Simulation summary

We ran r²SCAN+U on the iron chromium oxide Fe2CrO5 in Cmcm and found that its mean Bader basin volume V_Bader of Fe is 7.9 Å³, its mean Bader basin volume V_Bader of Cr is 7.1 Å³ and its mean Bader basin volume V_Bader of O is 13.2 Å³.

We ran r2SCAN meta-GGA on SrCuSn3 intermetallic in Cmcm and found that its mean Bader basin volume V_Bader of Sr is 20.2 Å³, its mean Bader basin volume V_Bader of Cu is 18.0 Å³ and its mean Bader basin volume V_Bader of Sn is 30.8 Å³.

When Ba8In2P in C2/m is calculated with r2SCAN meta-GGA, the mean Bader basin volume V_Bader of Ba is 49.8 Å³, the mean Bader basin volume V_Bader of In is 68.6 Å³ and the mean Bader basin volume V_Bader of P is 44.6 Å³.

When C15H12AgN3O3S in P-1 is calculated with r²SCAN+rVV10, the mean Bader basin volume V_Bader of Ag is 20.5 Å³, the mean Bader basin volume V_Bader of C is 10.2 Å³, the mean Bader basin volume V_Bader of O is 15.8 Å³, the mean Bader basin volume V_Bader of N is 10.4 Å³, the mean Bader basin volume V_Bader of H is 5.8 Å³ and the mean Bader basin volume V_Bader of S is 24.6 Å³.

When Li2Mn(SO4)2·2H2O in P21/c is calculated with r²SCAN+U+rVV10, the mean Bader basin volume V_Bader of Li is 3.2 Å³, the mean Bader basin volume V_Bader of Mn is 10.1 Å³, the mean Bader basin volume V_Bader of H is 1.5 Å³, the mean Bader basin volume V_Bader of S is 3.5 Å³ and the mean Bader basin volume V_Bader of O is 15.9 Å³.

We ran r2SCAN meta-GGA on the calcium nickel zinc arsenide Ca3Ni2Zn2As4 in P-3m1 and found that its mean Bader basin volume V_Bader of Ca is 13.7 Å³, its mean Bader basin volume V_Bader of Ni is 17.7 Å³, its mean Bader basin volume V_Bader of Zn is 14.6 Å³ and its mean Bader basin volume V_Bader of As is 28.2 Å³.

We ran r²SCAN+rVV10 on the calcium lanthanum telluride CaLaTe2 in R-3m and found that its mean Bader basin volume V_Bader of Ca is 14.7 Å³, its mean Bader basin volume V_Bader of La is 24.9 Å³ and its mean Bader basin volume V_Bader of Te is 45.5 Å³.

When the cesium titanium tin bromide CsTiSnBr6 in C2 is calculated with r²SCAN+U+rVV10, the mean Bader basin volume V_Bader of Cs is 40.5 Å³, the mean Bader basin volume V_Bader of Ti is 10.6 Å³, the mean Bader basin volume V_Bader of Sn is 25.3 Å³ and the mean Bader basin volume V_Bader of Br is 39.7 Å³.

We ran r2SCAN meta-GGA on the erbium cobalt telluride Er5Co2Te2 in Cmcm and found that its mean Bader basin volume V_Bader of Er is 19.3 Å³, its mean Bader basin volume V_Bader of Co is 22.1 Å³ and its mean Bader basin volume V_Bader of Te is 37.7 Å³.

When ordered Cs0.5Rb0.5BCl4 in P-3 is calculated with r²SCAN+rVV10, the mean Bader basin volume V_Bader of Cs is 38.0 Å³, the mean Bader basin volume V_Bader of Rb is 29.4 Å³, the mean Bader basin volume V_Bader of B is 2.5 Å³ and the mean Bader basin volume V_Bader of Cl is 31.5 Å³.

When KLiZrO3 in Cmcm is calculated with r2SCAN meta-GGA, the mean Bader basin volume V_Bader of K is 19.1 Å³, the mean Bader basin volume V_Bader of Li is 2.6 Å³, the mean Bader basin volume V_Bader of Zr is 10.4 Å³ and the mean Bader basin volume V_Bader of O is 16.4 Å³.

We ran r2SCAN meta-GGA on Mg3RhPt2In3 intermetallic in P-62m and found that its mean Bader basin volume V_Bader of Mg is 6.2 Å³, its mean Bader basin volume V_Bader of Rh is 23.9 Å³, its mean Bader basin volume V_Bader of Pt is 30.9 Å³ and its mean Bader basin volume V_Bader of In is 21.0 Å³.

We ran r2SCAN meta-GGA on NiPd2Sn8 intermetallic in P-1 and found that its mean Bader basin volume V_Bader of Ni is 15.6 Å³, its mean Bader basin volume V_Bader of Pd is 20.4 Å³ and its mean Bader basin volume V_Bader of Sn is 25.6 Å³.

We ran r2SCAN meta-GGA on the cesium neodymium niobium oxide CsNdNb2O7 in P4/mmm and found that its mean Bader basin volume V_Bader of Cs is 34.2 Å³, its mean Bader basin volume V_Bader of Nd is 15.9 Å³, its mean Bader basin volume V_Bader of Nb is 9.2 Å³ and its mean Bader basin volume V_Bader of O is 14.6 Å³.

When Ni2In-type strontium fluoride is calculated with r2SCAN meta-GGA, the mean Bader basin volume V_Bader of Sr is 15.8 Å³ and the mean Bader basin volume V_Bader of F is 13.1 Å³.

We ran r2SCAN meta-GGA on ZnAl2Se2S2 in Pm and found that its mean Bader basin volume V_Bader of Zn is 14.0 Å³, its mean Bader basin volume V_Bader of Al is 5.8 Å³, its mean Bader basin volume V_Bader of Se is 33.8 Å³ and its mean Bader basin volume V_Bader of S is 34.0 Å³.

When Y2Rh5Al2Sn intermetallic in P4/mbm is calculated with r2SCAN meta-GGA, the mean Bader basin volume V_Bader of Y is 14.3 Å³, the mean Bader basin volume V_Bader of Rh is 22.2 Å³, the mean Bader basin volume V_Bader of Al is 6.0 Å³ and the mean Bader basin volume V_Bader of Sn is 18.4 Å³.

When Ti6Co5Pt in Immm is calculated with r2SCAN meta-GGA, the mean Bader basin volume V_Bader of Ti is 9.9 Å³, the mean Bader basin volume V_Bader of Co is 16.6 Å³ and the mean Bader basin volume V_Bader of Pt is 23.4 Å³.

We ran r2SCAN meta-GGA on Ca4OCl6 in P63mc and found that its mean Bader basin volume V_Bader of Ca is 13.1 Å³, its mean Bader basin volume V_Bader of O is 15.5 Å³ and its mean Bader basin volume V_Bader of Cl is 29.1 Å³.

We ran r²SCAN+rVV10 on CrSb2S6 in C2/m and found that its mean Bader basin volume V_Bader of Cr is 9.7 Å³, its mean Bader basin volume V_Bader of Sb is 15.9 Å³ and its mean Bader basin volume V_Bader of S is 25.8 Å³.

When the lanthanum palladium silver arsenide La2Pd3AgAs4 in P-4m2 is calculated with r2SCAN meta-GGA, the mean Bader basin volume V_Bader of La is 22.1 Å³, the mean Bader basin volume V_Bader of Pd is 19.0 Å³, the mean Bader basin volume V_Bader of Ag is 18.6 Å³ and the mean Bader basin volume V_Bader of As is 20.4 Å³.

When C9H7ClN2 in P-1 is calculated with r²SCAN+rVV10, the mean Bader basin volume V_Bader of C is 9.5 Å³, the mean Bader basin volume V_Bader of H is 6.3 Å³, the mean Bader basin volume V_Bader of N is 15.4 Å³ and the mean Bader basin volume V_Bader of Cl is 28.8 Å³.

When VRhPt intermetallic in C2/m is calculated with r2SCAN meta-GGA, the mean Bader basin volume V_Bader of V is 9.0 Å³, the mean Bader basin volume V_Bader of Rh is 15.0 Å³ and the mean Bader basin volume V_Bader of Pt is 18.3 Å³.

We ran r2SCAN meta-GGA on Bi3TiNbO9 in I4mm and found that its mean Bader basin volume V_Bader of Bi is 18.1 Å³, its mean Bader basin volume V_Bader of Ti is 6.9 Å³, its mean Bader basin volume V_Bader of Nb is 8.6 Å³ and its mean Bader basin volume V_Bader of O is 12.7 Å³.

We ran r2SCAN meta-GGA on Ca3AuSn3Ge2 in P-62m and found that its mean Bader basin volume V_Bader of Ca is 14.7 Å³, its mean Bader basin volume V_Bader of Au is 26.8 Å³, its mean Bader basin volume V_Bader of Sn is 28.9 Å³ and its mean Bader basin volume V_Bader of Ge is 32.0 Å³.

When YCI in C2/m is calculated with r²SCAN+rVV10, the mean Bader basin volume V_Bader of Y is 14.9 Å³, the mean Bader basin volume V_Bader of C is 14.9 Å³ and the mean Bader basin volume V_Bader of I is 43.7 Å³.

We ran r2SCAN meta-GGA on Tl2U3O8(TeO3)2 in P-1 and found that its mean Bader basin volume V_Bader of Tl is 30.3 Å³, its mean Bader basin volume V_Bader of U is 14.5 Å³, its mean Bader basin volume V_Bader of Te is 21.5 Å³ and its mean Bader basin volume V_Bader of O is 16.0 Å³.

We ran r2SCAN meta-GGA on the calcium nickel palladium arsenide Ca2Ni3PdAs4 in P-4m2 and found that its mean Bader basin volume V_Bader of Ca is 13.1 Å³, its mean Bader basin volume V_Bader of Ni is 13.9 Å³, its mean Bader basin volume V_Bader of Pd is 18.8 Å³ and its mean Bader basin volume V_Bader of As is 20.4 Å³.

We ran r2SCAN meta-GGA on Ba2Pt4AgIn3 intermetallic in P-4m2 and found that its mean Bader basin volume V_Bader of Ba is 25.8 Å³, its mean Bader basin volume V_Bader of Pt is 27.4 Å³, its mean Bader basin volume V_Bader of Ag is 20.9 Å³ and its mean Bader basin volume V_Bader of In is 19.7 Å³.

We ran r2SCAN meta-GGA on La4Pt3Au5 intermetallic in Pm and found that its mean Bader basin volume V_Bader of La is 20.7 Å³, its mean Bader basin volume V_Bader of Pt is 24.6 Å³ and its mean Bader basin volume V_Bader of Au is 23.8 Å³.

When MgIn8 intermetallic in I4/mmm is calculated with r2SCAN meta-GGA, the mean Bader basin volume V_Bader of Mg is 9.1 Å³ and the mean Bader basin volume V_Bader of In is 27.4 Å³.

We ran r2SCAN meta-GGA on the strontium platinum tin silicide SrPtSnSi2 in I4mm and found that its mean Bader basin volume V_Bader of Sr is 18.5 Å³, its mean Bader basin volume V_Bader of Pt is 26.7 Å³, its mean Bader basin volume V_Bader of Sn is 25.0 Å³ and its mean Bader basin volume V_Bader of Si is 17.9 Å³.